Simulation summary

* gas-phase reaction InCl2Br → InCl2 + Br: r²SCAN-D4//PBE0-D3(BJ) (remark: not checked against measurements) bond strength as the dissociation enthalpy at T = 298 K 305.4 kJ mol⁻¹
* amorphous InGaZnO4 of low density (5.53 g/cm³), O atom (bonded to 3 In and 1 Zn; 3.67 Å from the defect) at interstitial H (charge -1; as H on metal; nearest metals Zn at 1.7 Å, In at 1.9 Å, Zn at 2.9 Å, In at 2.9 Å and In at 3.4 Å): HSE06 on r²SCAN geometries (remark: such values missed their lab check; a learned potential made the glass; usually not the lowest form at this charge) ¹⁷O quadrupolar coupling constant C_Q -2.18 MHz
* gaseous Bi(SH)2, name: bis(sulfanyl)bismuth: binary-encounter-Bethe (BEB) theory on Hartree-Fock orbitals with an ωB97M-V threshold (remark: not checked against measurements) electron-impact total ionization cross section (TICS) at 8 eV 0.0550 Å², electron-impact total ionization cross section (TICS) at 10 eV 0.473 Å², electron-impact total ionization cross section (TICS) at 12 eV 1.68 Å², electron-impact total ionization cross section (TICS) at 15 eV 3.93 Å², electron-impact total ionization cross section (TICS) at 20 eV 7.20 Å², electron-impact total ionization cross section (TICS) at 30 eV 10.9 Å²
* otherwise hydrogen-terminated Si(001) 2x1 surface, reaction CH3* + H* → CH4(g) (recombinative desorption) at the two atoms of one dimer (Ge-CH3 and Ge-H), lateral cell area of 2.36 nm²: RPBE//r²SCAN+rVV10 (remark: not checked against measurements) reaction energy with products at infinite separation 0.54 eV, energy of reaction to the adsorbed products (desorption not included) 0.63 eV, ΔE_des of the gaseous product -0.09 eV
* W(CO)₄ + CO dissociation channel of the isolated W(CO)₅ molecule: r²SCAN-D4//ωB97X-D3(BJ) (remark: not checked against measurements) energy required to break the bond at T = 0 K 2.07 eV
* TiN (space group Fm-3m), in compression along [100], other stresses relaxed: RPBE (remark: past the first instability in r2SCAN) true stress in compression at 14% strain 157.6 GPa, true stress in compression at 16% strain 199.6 GPa, true stress in compression at 18% strain 248.1 GPa, true stress in compression at 20% strain 304.5 GPa, true stress in compression at 22% strain 365.3 GPa, true stress in compression at 24% strain 425.2 GPa
* wurtzite AlN with Gd on 33.3% of the cation sites, (0001) film at +2% biaxial strain, one quasi-random Al32Gd16N48 cell, single domain: GGA-PBEsol (remark: not checked against measurements) C11 222 GPa, C12 112 GPa, C13 110 GPa, C33 201 GPa, C44 76 GPa
* TiN(001)/m-HfO₂(010)/TiN(001) stack with 3.7 extra O atoms per nm², O atom (bonded to 1 Ti at 1.92 Å and 3 Hf at 2.19 to 2.43 Å; bonded to the added Ti; 4.2 Å into the monoclinic HfO2(010) from the electrode's outer plane) at Ti on Hf's site (3.2 Å into the monoclinic HfO2(010) from the electrode's outer plane) in a stack: PBEsol ΔSCF on r²SCAN geometries (remark: atoms' shifts narrowly missed their lab check; one small model of the interface) O 1s CLS vs. the same atom with the defect absent 0.06 eV, O 1s ΔBE, initial-state part (with defect minus without, same atom) 0.33 eV, final-state relaxation contribution to the O 1s BE shift vs. the same atom with no defect -0.27 eV
* gas-phase ion-pair formation e⁻ + HNiPr2 → NHiPr⁺ (rearranged) + iPr⁻ + e⁻, parent molecule: diisopropylamine: CCSD(T)//ωB97X-D3(BJ) (remark: not checked against measurements) thermodynamic energy threshold E_thr at 0 K 8.58 eV
* HCO adsorbed on the Mo(110) surface with 2.3 preadsorbed Cp ligands per nm², lateral cell area: 1.75 nm²: RPBE//rev-vdW-DF2 (remark: the same calculation in rev-vdW-DF2 missed its lab check on clean surfaces; the clean surface's cell may differ in width) adsorption energy penalty vs. the clean surface (positive = weaker binding) 0.31 eV
* IrH(PF₃)₃ on Al/Ir-terminated IrAl(110): rev-vdW-DF2 length of the Ir–H bond in the adsorbed state 1.90 Å
* a-InGaO (In:Ga = 1:1), O atom (bonded to 3 In and 1 Ga; 3.64 Å from the defect) at interstitial H (charge -1; as H on metal; nearest metals Ga at 1.7 Å, In at 2.0 Å, In at 2.7 Å, Ga at 3.0 Å and In at 3.6 Å): r²SCAN (remark: not checked against measurements; a learned potential made the glass; usually not the lowest form at this charge; without the cell's charged background, about 0.2 eV higher per unit of positive charge; with the core hole its sign may differ) initial-state oxygen 1s core-electron binding energy minus its mean value in the film without defects -0.19 eV, O 1s binding energy shift without final-state effects, relative to the same atom in the absence of the defect -0.12 eV
* monoclinic HfO₂ (space group P2₁/c), point defect Hfᵢ, M_tot = 1 μ_B at q = +1, M_tot = 0 μ_B at q = 0, metastable state at q = 0: HISS (remark: such values missed their lab check) energy released on relaxing charge state +1 from the equilibrium geometry of charge state 0 to its own 0.83 eV, dimensionless Huang–Rhys coupling constant S for the defect relaxing in charge state +1 from its charge 0 geometry 24, effective phonon frequency ħΩ for charge state +1 in the +1/0 configuration coordinate diagram 26 meV, energy released on relaxing charge state 0 from the equilibrium geometry of charge state +1 to its own 0.69 eV, dimensionless Huang–Rhys coupling constant S for the defect relaxing in charge state 0 from its charge +1 geometry 20, effective phonon frequency ħΩ for charge state 0 in the +1/0 configuration coordinate diagram 24 meV
* wurtzite ZnO alloyed with Mg at 50% of cation sites, with Mg filling contiguous (0001) planes in turn, Zn₂₄Mg₂₄O₄₈ supercell, cell shape and volume relaxed to zero stress: LDA (remark: not checked against measurements) static k value perpendicular to the c-axis at fixed strain 7.21, ε_zz (static, z ∥ c) at constant strain 7.82
* beta-Ga₂O₃ (space group C2/m), point defect Co(Ga), neutral defects on octahedrally coordinated Ga sites at 1×10²⁰ cm⁻³: PBEsol (partly with r²SCAN force constants) + T-matrix and Boltzmann transport (remark: the same calculation in r2SCAN missed its lab check; the longest shear waves are probably too slow) mean defect-induced phonon scattering rate at 1 THz 0.086 ns⁻¹
* aqueous conversion of [Cu(C2HO4)(H2O)5]⁺ (octahedral, doublet, ligand bound by 1 carboxyl O, protonated at carboxyl O) to [Cu(C2HO4)(H2O)3]⁺ (square pyramidal, doublet, ligand bound by 2 carboxyl O, protonated at carboxyl O), balanced by liquid water; ligand, in any protonation state: oxalate: ωB97M-V/SMD//B3LYP-D4 with no outer waters (remark: not checked against measurements) ΔG°(25 °C) -0.4 kJ mol⁻¹